PBEsol run on triclinic RuY6I10 [P-1], neutral I self-interstitial (I_i), 34 atoms/cell (remark: doubtful: the moment doesn't fit the electron count, so bands are partly filled on this k-mesh) finished: net spin moment of the cell = 2.5 μB, largest spin moment on one atom = 0.154 μB